[MS-B86bl] ordered Ta₀.₇₅Nb₀.₂₅ (Cmcm): density of states within about 0.2 eV of the Fermi level = 1.327 states/eV per atom
[OFR2] Sc₂TiNbGe₂ (P4̄m2), biaxial ε∥ = -1.5%, (001) plane: density of states within about 0.2 eV of the Fermi level = 0.837 states/eV per atom